## monoclinic GeSi$_{2}$N$_{4}$ (Cc), uniaxial strain ∥ [001]: -1%
PBE+D3(BJ) results
electron effective mass: 0.50 mₑ

## Ba2PbZr3O9 (P4/mmm), at 2.5 GPa
PBEsol results
remark: doubtful
electron effective mass: 0.57 mₑ

## rhombohedral Li$_{4}$NCl (R-3m), -2% (0001) biaxial strain
PBE results
remark: doubtful
electron effective mass: 0.40 mₑ

## NbMo2ReS8, nanosheet, +2% biaxial strain in its plane
PBEsol results
remark: doubtful
electron effective mass: 0.55 mₑ

## rhombohedral NaBiS$_{2}$ (R-3m), +1.6% (0001) biaxial strain
PBEsol results
electron effective mass: 0.24 mₑ

## LaScGeI2, sheet, on the lattice of LaYGeI2
PBEsol results
electron effective mass: 0.33 mₑ

## alpha-Ag$_{3}$VO$_{4}$, -2.25% (001) biaxial strain
r²SCAN results
electron effective mass: 1.43 mₑ

## tetragonal ordered Ge$_{2.5}$Si$_{0.5}$N$_{4}$ (I-4)
PBE results
electron effective mass: 0.26 mₑ